Relaxed structures from a DFT study of these cases:
- the Mn-Mn pair (Mn on Mo's site) in Mo (Im-3m); 108-site supercell
- Mn on Mo's site in Mo (Im-3m); 108-site supercell

They can include metastable forms, forms that only their symmetry keeps from distorting, and reference structures, such as a clean host or a free molecule. Many lattices were held, and may come from another functional. Learned potentials proposed many of the starting structures, and made any amorphous part.

A supercell with Mn in place of Mo and Mn in place of Mo (2 Mn and 106 Mo atoms, net moment 6.1 μB), relaxed in r2SCAN:
108
Lattice="0 -9.4647 -9.4647 9.4647 -9.4647 0 -9.4647 -9.4647 0" pbc="T T T"
Mo 3.147 -22.085 -9.464
Mo -6.31 -18.93 -9.462
Mo 0 -18.929 -9.463
Mo 3.156 -18.93 -9.462
Mo 6.311 -18.921 -9.464
Mo 3.155 -15.774 -9.463
Mn -1.565 -23.674 -7.875
Mo 1.541 -23.661 -7.888
Mo -4.74 -20.499 -7.873
Mo -1.568 -20.529 -7.878
Mo 1.578 -20.507 -7.889
Mo 4.732 -20.506 -7.888
Mo -7.887 -17.352 -7.89
Mo -4.732 -17.352 -7.888
Mo -1.578 -17.36 -7.888
Mo 1.577 -17.351 -7.89
Mo 4.733 -17.352 -7.889
Mo 7.886 -17.315 -7.888
Mo -4.741 -14.196 -7.888
Mo -1.577 -14.197 -7.887
Mo 1.586 -14.196 -7.888
Mo 4.755 -14.206 -7.878
Mo -1.578 -11.034 -7.888
Mo 1.578 -11.042 -7.888
Mo -3.164 -22.075 -6.332
Mo 0.008 -22.07 -6.302
Mo -6.311 -18.929 -6.313
Mo -3.153 -18.929 -6.31
Mo -0.001 -18.931 -6.311
Mo 3.154 -18.928 -6.309
Mo -6.311 -15.775 -6.31
Mo -3.155 -15.775 -6.309
Mo 0.002 -15.777 -6.308
Mo 3.156 -15.773 -6.311
Mo 6.296 -15.782 -6.302
Mo -6.31 -12.62 -6.31
Mo -3.154 -12.62 -6.301
Mo 0.001 -12.62 -6.309
Mo 3.155 -12.622 -6.31
Mo -3.154 -9.465 -6.31
Mo 0 -9.464 -6.31
Mo 0.007 -6.317 -6.303
Mo 7.886 -14.196 -4.769
Mo -1.58 -20.507 -4.732
Mo 1.578 -20.51 -4.732
Mo -4.734 -17.353 -4.731
Mo -1.58 -17.351 -4.733
Mo 1.579 -17.354 -4.731
Mo 4.735 -17.353 -4.732
Mo -7.887 -14.194 -4.733
Mo -4.732 -14.197 -4.732
Mo -1.578 -14.196 -4.724
Mo 1.577 -14.195 -4.733
Mo 4.733 -14.195 -4.732
Mo -4.732 -11.042 -4.732
Mo -1.578 -11.042 -4.732
Mo 1.578 -11.041 -4.731
Mo 4.734 -11.043 -4.734
Mo -1.58 -7.887 -4.733
Mo 1.574 -7.883 -4.736
Mo 0.001 -18.928 -3.156
Mo -6.311 -15.772 -3.156
Mo -3.153 -15.774 -3.155
Mo -0.001 -15.773 -3.153
Mo 3.154 -15.776 -3.156
Mo -6.31 -12.622 -3.155
Mo 0 -12.622 -3.155
Mo 3.156 -12.622 -3.154
Mo 6.311 -12.621 -3.163
Mo -6.306 -9.469 -3.151
Mo -3.152 -9.465 -3.155
Mo -0.003 -9.464 -3.156
Mo 3.153 -9.463 -3.157
Mo 6.312 -9.465 -3.154
Mo -3.154 -6.31 -3.155
Mo 0 -6.31 -3.156
Mo 0 -3.155 -3.155
Mo -3.154 -12.62 -3.118
Mo -1.58 -17.352 -1.577
Mo 1.578 -17.353 -1.575
Mo -4.74 -14.211 -1.585
Mo -1.568 -14.206 -1.555
Mo 1.578 -14.195 -1.577
Mo 4.732 -14.197 -1.578
Mo -7.886 -11.042 -1.578
Mo -4.739 -11.035 -1.584
Mo -1.563 -11.034 -1.585
Mo 1.576 -11.043 -1.576
Mo 4.73 -11.04 -1.58
Mo 7.887 -11.041 -1.578
Mo -4.732 -7.888 -1.578
Mo -1.578 -7.887 -1.577
Mo 1.578 -7.888 -1.579
Mo 4.734 -7.886 -1.576
Mo -1.578 -4.732 -1.586
Mo 1.578 -4.732 -1.577
Mo -3.164 -15.752 -0.009
Mo 0.008 -15.782 -0.014
Mo -6.273 -12.62 0.001
Mn -3.167 -12.607 -0.012
Mo -0.022 -12.61 -0.009
Mo -3.154 -9.501 0.001
Mo -6.31 -6.31 0
Mo -3.154 -6.318 0.001
Mo 0.001 -6.31 0
Mo -3.155 -3.155 0
Mo 0.009 -3.156 0.001
Mo 0 0 0

A supercell with Mn in place of Mo and Mn in place of Mo (2 Mn and 106 Mo atoms, net moment 5.8 μB), relaxed in r2SCAN:
108
Lattice="0 -9.4647 -9.4647 9.4647 -9.4647 0 -9.4647 -9.4647 0" pbc="T T T"
Mn -1.577 -23.662 -7.911
Mo 1.543 -23.662 -7.887
Mo -4.731 -20.509 -7.89
Mo -1.577 -20.542 -7.887
Mo 1.576 -20.509 -7.89
Mo 4.73 -20.505 -7.886
Mo -7.889 -17.35 -7.89
Mo -4.734 -17.354 -7.886
Mo -1.577 -17.361 -7.887
Mo 1.579 -17.354 -7.886
Mo 4.734 -17.35 -7.89
Mo 7.887 -17.317 -7.887
Mo -4.741 -14.197 -7.887
Mo -1.577 -14.197 -7.881
Mo 1.587 -14.197 -7.887
Mo 4.767 -14.197 -7.887
Mo -1.577 -11.033 -7.887
Mo 1.579 -11.04 -7.886
Mo 0.007 -22.078 -6.299
Mo -6.31 -18.929 -6.312
Mo -3.152 -18.93 -6.31
Mo -0.003 -18.93 -6.31
Mo 3.155 -18.929 -6.312
Mo -6.311 -15.772 -6.31
Mo -3.155 -15.774 -6.311
Mo 0 -15.774 -6.311
Mo 3.156 -15.772 -6.31
Mo 6.303 -15.781 -6.299
Mo -6.311 -12.622 -6.31
Mo -3.155 -12.62 -6.311
Mo 0 -12.62 -6.311
Mo 3.156 -12.622 -6.31
Mo 6.303 -12.613 -6.299
Mo -3.152 -9.464 -6.31
Mo -0.003 -9.464 -6.31
Mo 0.007 -6.316 -6.299
Mo 7.887 -14.197 -4.764
Mo -1.577 -20.506 -4.731
Mo 1.578 -20.506 -4.734
Mo -4.733 -17.352 -4.731
Mo -1.577 -17.352 -4.734
Mo 1.578 -17.352 -4.731
Mo 4.732 -17.352 -4.734
Mo -7.887 -14.197 -4.731
Mo -4.733 -14.197 -4.734
Mo -1.577 -14.197 -4.701
Mo 1.578 -14.197 -4.734
Mo 4.732 -14.197 -4.731
Mo -4.733 -11.042 -4.731
Mo -1.577 -11.042 -4.734
Mo 1.578 -11.042 -4.731
Mo 4.732 -11.042 -4.734
Mo -1.577 -7.888 -4.731
Mo 1.578 -7.888 -4.734
Mo -3.152 -18.929 -3.154
Mo -0.003 -18.929 -3.154
Mo -6.309 -15.772 -3.154
Mo -3.162 -15.781 -3.166
Mo 0.007 -15.781 -3.166
Mo 3.154 -15.772 -3.154
Mo -6.309 -12.622 -3.154
Mo -3.162 -12.613 -3.166
Mo 0.007 -12.613 -3.166
Mo 3.154 -12.622 -3.154
Mo 6.31 -12.62 -3.153
Mo -6.31 -9.465 -3.153
Mo -3.152 -9.465 -3.154
Mo -0.003 -9.465 -3.154
Mo 3.155 -9.465 -3.153
Mo -3.155 -6.31 -3.153
Mo 0 -6.31 -3.153
Mo 0 -3.155 -3.153
Mo 1.576 -17.35 -1.575
Mo -1.577 -17.317 -1.578
Mo -4.698 -14.197 -1.578
Mn -1.577 -14.197 -1.553
Mo 1.543 -14.197 -1.578
Mo 4.723 -14.197 -1.577
Mo -1.577 -11.077 -1.578
Mo -7.885 -11.04 -1.579
Mo -4.731 -11.044 -1.575
Mo 1.576 -11.044 -1.575
Mo 4.73 -11.04 -1.579
Mo 7.887 -11.033 -1.577
Mo -4.734 -7.889 -1.579
Mo -1.577 -7.896 -1.577
Mo 1.579 -7.889 -1.579
Mo 4.734 -7.885 -1.575
Mo -1.577 -4.732 -1.584
Mo 1.587 -4.732 -1.577
Mo 0.013 -15.788 0
Mo 3.154 -15.773 0
Mo -3.168 -12.607 0
Mo 0.013 -12.607 0
Mo 3.154 -12.621 0
Mo 6.309 -12.619 0
Mo -6.31 -9.465 0
Mo -3.154 -9.466 0
Mo -0.001 -9.466 0
Mo 3.155 -9.465 0
Mo 6.311 -9.464 0
Mo 9.463 -9.464 0
Mo -3.156 -6.311 0
Mo 0.001 -6.311 0
Mo 3.156 -6.309 0
Mo 6.297 -6.323 0
Mo 0.001 -3.154 0
Mo 3.156 -3.156 0

A supercell with Mn in place of Mo and Mn in place of Mo (2 Mn and 106 Mo atoms, net moment 6.1 μB), relaxed in r2SCAN:
108
Lattice="0 -9.4647 -9.4647 9.4647 -9.4647 0 -9.4647 -9.4647 0" pbc="T T T"
Mo 3.155 -18.929 -9.462
Mo -6.308 -15.773 -9.463
Mo 0 -15.775 -9.462
Mo -0.001 -9.466 -9.463
Mn -1.572 -23.668 -7.887
Mo 1.543 -23.662 -7.887
Mn -4.738 -20.501 -7.887
Mo -1.612 -20.541 -7.887
Mo 1.569 -20.507 -7.887
Mo 4.732 -20.506 -7.887
Mo -7.887 -17.352 -7.887
Mo -4.732 -17.386 -7.887
Mo -1.578 -17.361 -7.887
Mo 1.577 -17.352 -7.887
Mo 4.733 -17.343 -7.887
Mo 7.887 -17.318 -7.887
Mo -4.74 -14.205 -7.887
Mo -1.577 -14.198 -7.887
Mo 1.586 -14.197 -7.887
Mo 4.766 -14.163 -7.887
Mo -1.57 -11.034 -7.887
Mo 1.612 -11.042 -7.887
Mo 0.009 -22.075 -6.302
Mo -3.145 -18.921 -6.302
Mo -0.001 -18.93 -6.31
Mo 3.155 -18.929 -6.313
Mo -6.308 -15.773 -6.311
Mo -3.155 -15.774 -6.31
Mo 0 -15.775 -6.313
Mo 3.156 -15.774 -6.31
Mo 6.3 -15.783 -6.302
Mo -6.31 -12.62 -6.31
Mo -3.155 -12.62 -6.31
Mo 0 -12.619 -6.31
Mo 3.146 -12.629 -6.302
Mo 6.31 -12.62 -6.287
Mo -3.155 -9.465 -6.31
Mo -0.001 -9.466 -6.311
Mo 3.144 -9.454 -6.303
Mo 0.011 -6.321 -6.303
Mo 7.887 -14.197 -4.768
Mo 4.733 -11.043 -4.768
Mo -1.579 -20.508 -4.732
Mo 1.576 -20.508 -4.733
Mo -4.734 -17.352 -4.73
Mo -1.579 -17.353 -4.733
Mo 1.577 -17.352 -4.729
Mo 4.733 -17.351 -4.733
Mo -7.888 -14.199 -4.73
Mo -4.732 -14.197 -4.732
Mo -1.575 -14.199 -4.723
Mo 1.579 -14.196 -4.733
Mo 4.734 -14.196 -4.732
Mo -4.735 -11.04 -4.723
Mo -1.578 -11.042 -4.732
Mo 1.578 -11.041 -4.73
Mo -1.576 -7.887 -4.73
Mo 1.577 -7.887 -4.735
Mo -0.002 -18.932 -3.155
Mo -6.308 -15.772 -3.155
Mo -3.157 -15.774 -3.155
Mo -0.001 -15.774 -3.155
Mo 3.157 -15.772 -3.155
Mo 6.308 -15.774 -3.155
Mo -6.309 -12.621 -3.155
Mo -3.155 -12.62 -3.156
Mo 0 -12.618 -3.155
Mo 3.155 -12.621 -3.155
Mo 6.31 -12.62 -3.154
Mo 9.464 -12.618 -3.155
Mo -6.309 -9.465 -3.155
Mo -3.153 -9.465 -3.155
Mo -0.002 -9.467 -3.155
Mo 3.155 -9.465 -3.155
Mo 6.311 -9.465 -3.155
Mo -0.001 -6.309 -3.155
Mo -1.576 -17.351 -1.58
Mo 1.577 -17.352 -1.575
Mo -4.731 -14.196 -1.577
Mo 1.577 -14.199 -1.58
Mo 4.733 -14.197 -1.578
Mo -7.887 -11.041 -1.58
Mo -1.579 -11.044 -1.577
Mo 1.576 -11.043 -1.577
Mo 4.73 -11.04 -1.587
Mo 7.887 -11.042 -1.578
Mo -4.734 -7.888 -1.58
Mo -1.579 -7.889 -1.577
Mo 1.577 -7.887 -1.58
Mo 4.733 -7.886 -1.577
Mo -1.575 -4.735 -1.587
Mo 1.579 -4.731 -1.577
Mo -1.578 -14.197 -1.542
Mo -4.732 -11.043 -1.542
Mo 0.011 -15.785 -0.007
Mo -3.155 -12.62 -0.023
Mo 0.009 -12.61 -0.008
Mo 3.155 -12.62 0
Mo -6.321 -9.454 -0.007
Mo -3.145 -9.456 -0.008
Mo -0.001 -9.465 0
Mo 6.31 -9.465 0
Mo -3.155 -6.31 0
Mo 3.156 -6.309 0
Mo 6.3 -6.318 -0.008
Mo -3.155 -3.155 0
Mo 0 -3.155 0
Mo 3.146 -3.164 -0.008

A supercell with Mn in place of Mo and Mn in place of Mo (2 Mn and 106 Mo atoms), relaxed in r2SCAN:
108
Lattice="0 -9.4647 -9.4647 9.4647 -9.4647 0 -9.4647 -9.4647 0" pbc="T T T"
Mo -6.272 -22.086 -9.463
Mn -3.142 -22.097 -9.452
Mo 3.148 -22.085 -9.464
Mo -3.153 -18.967 -9.463
Mo -6.31 -18.93 -9.461
Mo 3.156 -18.93 -9.461
Mo 6.311 -18.923 -9.464
Mo 1.54 -23.66 -7.889
Mn -1.59 -23.649 -7.9
Mo -4.737 -20.502 -7.88
Mo -1.566 -20.523 -7.876
Mo 1.579 -20.506 -7.888
Mo 4.731 -20.506 -7.888
Mo -7.887 -17.352 -7.891
Mo -4.733 -17.352 -7.888
Mo -1.578 -17.358 -7.888
Mo 1.577 -17.351 -7.891
Mo 4.732 -17.354 -7.888
Mo 7.885 -17.314 -7.889
Mo -4.742 -14.196 -7.888
Mo -1.578 -14.197 -7.887
Mo 1.584 -14.196 -7.888
Mo 4.748 -14.209 -7.876
Mo -1.578 -11.033 -7.888
Mo 1.577 -11.042 -7.888
Mo -3.167 -22.073 -6.326
Mo 0.005 -22.077 -6.305
Mo -3.154 -18.927 -6.309
Mo 0 -18.93 -6.31
Mo 3.155 -18.929 -6.308
Mo -6.309 -15.775 -6.31
Mo -3.154 -15.775 -6.309
Mo 0.002 -15.776 -6.308
Mo 3.155 -15.774 -6.31
Mo 6.303 -15.779 -6.305
Mo -6.31 -12.62 -6.309
Mo -3.154 -12.62 -6.3
Mo 0.001 -12.62 -6.309
Mo 3.153 -12.62 -6.309
Mo -3.154 -9.465 -6.309
Mo 0 -9.465 -6.31
Mo 3.154 -9.464 -6.311
Mo 0.007 -6.317 -6.303
Mo 7.885 -14.195 -4.77
Mo -1.578 -20.506 -4.73
Mo 1.578 -20.508 -4.732
Mo -4.734 -17.352 -4.732
Mo -1.581 -17.351 -4.733
Mo 1.578 -17.353 -4.732
Mo 4.734 -17.353 -4.732
Mo -7.887 -14.193 -4.733
Mo -4.733 -14.196 -4.733
Mo -1.578 -14.196 -4.726
Mo 1.577 -14.193 -4.733
Mo 4.732 -14.196 -4.73
Mo -4.733 -11.042 -4.733
Mo -1.578 -11.042 -4.733
Mo 1.578 -11.04 -4.732
Mo 4.733 -11.043 -4.733
Mo -1.581 -7.887 -4.733
Mo 1.572 -7.882 -4.738
Mo -3.151 -18.93 -3.154
Mo 0.002 -18.929 -3.155
Mo -3.154 -15.775 -3.157
Mo 0 -15.774 -3.154
Mo 3.155 -15.776 -3.155
Mo -6.31 -12.623 -3.155
Mo 0.001 -12.62 -3.157
Mo 3.156 -12.624 -3.154
Mo 6.311 -12.621 -3.161
Mo -3.151 -9.465 -3.155
Mo -0.002 -9.464 -3.156
Mo 3.154 -9.464 -3.156
Mo -3.154 -6.31 -3.155
Mo 0 -6.31 -3.154
Mo 3.154 -6.308 -3.156
Mo 0.001 -3.156 -3.155
Mo -3.153 -12.621 -3.117
Mo -6.304 -9.47 -3.149
Mo -1.578 -17.354 -1.578
Mo 1.578 -17.353 -1.576
Mo -4.737 -14.204 -1.582
Mo -1.566 -14.209 -1.561
Mo 1.579 -14.196 -1.578
Mo 4.731 -14.197 -1.578
Mo -7.888 -11.042 -1.578
Mo -4.739 -11.035 -1.584
Mo -1.57 -11.037 -1.582
Mo 1.577 -11.043 -1.577
Mo 4.731 -11.04 -1.579
Mo 7.887 -11.041 -1.578
Mo -4.733 -7.886 -1.578
Mo -1.578 -7.887 -1.578
Mo 1.578 -7.887 -1.579
Mo 4.733 -7.887 -1.577
Mo -1.578 -4.731 -1.587
Mo 1.577 -4.732 -1.578
Mo -3.167 -15.759 -0.012
Mo 0.005 -15.779 -0.007
Mo -0.016 -12.608 -0.012
Mo 0.001 -9.463 0.001
Mo -6.31 -6.31 0.001
Mo -3.154 -6.319 0.001
Mo 0.001 -6.311 0.001
Mo 3.153 -6.311 0.001
Mo -3.155 -3.155 0
Mo 0.01 -3.156 0.001
Mo 0.001 0 0.001

A supercell with Mn in place of Mo and Mn in place of Mo (2 Mn and 106 Mo atoms), relaxed in r2SCAN:
108
Lattice="0 -9.4647 -9.4647 9.4647 -9.4647 0 -9.4647 -9.4647 0" pbc="T T T"
Mo 3.155 -18.929 -9.462
Mo -6.309 -15.773 -9.463
Mo 0 -15.775 -9.462
Mo -0.001 -9.466 -9.463
Mn -1.581 -23.659 -7.887
Mo 1.542 -23.661 -7.887
Mn -4.729 -20.51 -7.887
Mo -1.613 -20.542 -7.887
Mo 1.569 -20.507 -7.887
Mo 4.732 -20.507 -7.887
Mo -7.887 -17.352 -7.887
Mo -4.732 -17.387 -7.887
Mo -1.577 -17.36 -7.887
Mo 1.577 -17.352 -7.887
Mo 4.732 -17.344 -7.887
Mo 7.887 -17.317 -7.887
Mo -4.74 -14.205 -7.887
Mo -1.577 -14.197 -7.887
Mo 1.586 -14.197 -7.887
Mo 4.768 -14.162 -7.887
Mo -1.57 -11.034 -7.887
Mo 1.613 -11.042 -7.887
Mo 0.009 -22.075 -6.302
Mo -3.146 -18.92 -6.302
Mo -0.001 -18.93 -6.31
Mo 3.155 -18.929 -6.312
Mo -6.309 -15.773 -6.311
Mo -3.155 -15.774 -6.31
Mo 0 -15.775 -6.312
Mo 3.156 -15.773 -6.31
Mo 6.3 -15.784 -6.302
Mo -6.309 -12.62 -6.31
Mo -3.155 -12.62 -6.31
Mo 0 -12.619 -6.31
Mo 3.145 -12.629 -6.302
Mo 6.31 -12.62 -6.289
Mo -3.155 -9.465 -6.31
Mo -0.001 -9.466 -6.311
Mo 3.145 -9.455 -6.303
Mo 0.01 -6.32 -6.303
Mo 7.887 -14.197 -4.766
Mo 4.733 -11.042 -4.766
Mo -1.578 -20.508 -4.732
Mo 1.576 -20.508 -4.733
Mo -4.734 -17.352 -4.73
Mo -1.578 -17.353 -4.733
Mo 1.577 -17.352 -4.729
Mo 4.733 -17.351 -4.733
Mo -7.888 -14.198 -4.73
Mo -4.732 -14.197 -4.732
Mo -1.575 -14.199 -4.723
Mo 1.579 -14.196 -4.733
Mo 4.733 -14.196 -4.732
Mo -4.735 -11.04 -4.723
Mo -1.578 -11.042 -4.732
Mo 1.578 -11.041 -4.73
Mo -1.576 -7.887 -4.73
Mo 1.577 -7.887 -4.735
Mo -0.002 -18.931 -3.155
Mo -6.308 -15.773 -3.155
Mo -3.157 -15.774 -3.155
Mo -0.001 -15.774 -3.155
Mo 3.157 -15.773 -3.155
Mo 6.308 -15.774 -3.155
Mo -6.309 -12.621 -3.155
Mo -3.155 -12.62 -3.155
Mo 0 -12.618 -3.155
Mo 3.155 -12.621 -3.155
Mo 6.31 -12.62 -3.155
Mo 9.464 -12.618 -3.155
Mo -6.309 -9.466 -3.155
Mo -3.153 -9.465 -3.155
Mo -0.002 -9.467 -3.155
Mo 3.156 -9.466 -3.155
Mo 6.312 -9.465 -3.155
Mo -0.001 -6.309 -3.155
Mo -1.576 -17.352 -1.579
Mo 1.577 -17.352 -1.575
Mo -4.732 -14.196 -1.578
Mo 1.577 -14.198 -1.579
Mo 4.732 -14.197 -1.578
Mo -7.887 -11.041 -1.579
Mo -1.578 -11.043 -1.578
Mo 1.576 -11.043 -1.577
Mo 4.73 -11.04 -1.587
Mo 7.887 -11.042 -1.578
Mo -4.734 -7.888 -1.579
Mo -1.578 -7.888 -1.577
Mo 1.577 -7.887 -1.58
Mo 4.733 -7.886 -1.577
Mo -1.575 -4.735 -1.587
Mo 1.579 -4.731 -1.577
Mo -1.578 -14.197 -1.543
Mo -4.732 -11.042 -1.543
Mo 0.01 -15.784 -0.007
Mo -3.155 -12.62 -0.021
Mo 0.009 -12.61 -0.008
Mo 3.155 -12.62 0
Mo -6.32 -9.455 -0.007
Mo -3.146 -9.455 -0.008
Mo -0.001 -9.466 0.001
Mo 6.31 -9.465 0
Mo -3.155 -6.309 0
Mo 3.156 -6.309 0.001
Mo 6.3 -6.319 -0.008
Mo -3.155 -3.155 0
Mo 0 -3.155 0
Mo 3.145 -3.164 -0.008

A supercell with Mn in place of Mo and Mn in place of Mo (2 Mn and 106 Mo atoms), relaxed in r2SCAN:
108
Lattice="0 -9.4647 -9.4647 9.4647 -9.4647 0 -9.4647 -9.4647 0" pbc="T T T"
Mn -1.577 -23.662 -7.913
Mo 1.54 -23.662 -7.887
Mo -4.732 -20.507 -7.889
Mo -1.577 -20.544 -7.887
Mo 1.577 -20.507 -7.889
Mo 4.731 -20.505 -7.886
Mo -7.888 -17.351 -7.889
Mo -4.734 -17.353 -7.886
Mo -1.577 -17.362 -7.888
Mo 1.579 -17.353 -7.886
Mo 4.733 -17.351 -7.889
Mo 7.887 -17.314 -7.887
Mo -4.742 -14.197 -7.888
Mo -1.577 -14.197 -7.881
Mo 1.587 -14.197 -7.888
Mo 4.77 -14.197 -7.887
Mo -1.577 -11.032 -7.888
Mo 1.579 -11.041 -7.886
Mo 0.006 -22.078 -6.301
Mo -3.152 -18.93 -6.311
Mo -0.003 -18.93 -6.311
Mo 3.155 -18.929 -6.311
Mo -6.31 -15.772 -6.311
Mo -3.154 -15.774 -6.311
Mo 0 -15.774 -6.311
Mo 3.155 -15.772 -6.311
Mo 6.304 -15.78 -6.301
Mo -6.31 -12.622 -6.311
Mo -3.154 -12.62 -6.311
Mo 0 -12.62 -6.311
Mo 3.155 -12.622 -6.311
Mo 6.304 -12.614 -6.301
Mo -3.152 -9.464 -6.311
Mo -0.003 -9.464 -6.311
Mo 3.155 -9.465 -6.311
Mo 0.006 -6.316 -6.301
Mo 7.887 -14.197 -4.765
Mo -1.577 -20.506 -4.731
Mo 1.578 -20.506 -4.733
Mo -4.733 -17.353 -4.732
Mo -1.577 -17.352 -4.734
Mo 1.578 -17.353 -4.732
Mo 4.731 -17.353 -4.733
Mo -7.887 -14.197 -4.731
Mo -4.733 -14.197 -4.734
Mo -1.577 -14.197 -4.699
Mo 1.578 -14.197 -4.734
Mo 4.732 -14.197 -4.731
Mo -4.733 -11.041 -4.732
Mo -1.577 -11.042 -4.734
Mo 1.578 -11.041 -4.732
Mo 4.731 -11.041 -4.733
Mo -1.577 -7.888 -4.731
Mo 1.578 -7.888 -4.733
Mo -3.152 -18.929 -3.154
Mo -0.003 -18.929 -3.154
Mo -6.31 -15.772 -3.154
Mo -3.161 -15.78 -3.164
Mo 0.006 -15.78 -3.164
Mo 3.155 -15.772 -3.154
Mo -6.31 -12.622 -3.154
Mo -3.161 -12.614 -3.164
Mo 0.006 -12.614 -3.164
Mo 3.155 -12.622 -3.154
Mo 6.31 -12.62 -3.154
Mo -6.31 -9.465 -3.153
Mo -3.152 -9.465 -3.154
Mo -0.003 -9.465 -3.154
Mo 3.155 -9.465 -3.153
Mo -3.154 -6.309 -3.154
Mo 0 -6.309 -3.154
Mo 0 -3.155 -3.154
Mo 1.577 -17.351 -1.576
Mo -1.577 -17.314 -1.578
Mo -4.695 -14.197 -1.578
Mn -1.577 -14.197 -1.552
Mo 1.54 -14.197 -1.578
Mo 4.722 -14.197 -1.577
Mo -1.577 -11.08 -1.578
Mo -7.886 -11.041 -1.578
Mo -4.732 -11.043 -1.576
Mo 1.577 -11.043 -1.576
Mo 4.731 -11.041 -1.578
Mo 7.887 -11.032 -1.577
Mo -4.734 -7.889 -1.578
Mo -1.577 -7.897 -1.577
Mo 1.579 -7.889 -1.578
Mo 4.733 -7.887 -1.576
Mo -1.577 -4.732 -1.584
Mo 1.587 -4.732 -1.577
Mo 0.016 -15.791 0
Mo -3.171 -12.603 0
Mo 0.016 -12.603 0
Mo 3.154 -12.621 0
Mo -6.31 -9.465 0
Mo -3.154 -9.465 0
Mo -0.001 -9.465 0
Mo 3.155 -9.465 0
Mo 6.311 -9.464 0
Mo -6.31 -6.308 0
Mo -3.156 -6.311 0
Mo 0.001 -6.311 0
Mo 3.155 -6.308 0
Mo 6.293 -6.326 0
Mo -3.156 -3.154 0
Mo 0.001 -3.154 0
Mo 3.155 -3.156 0
Mo -0.001 0 0
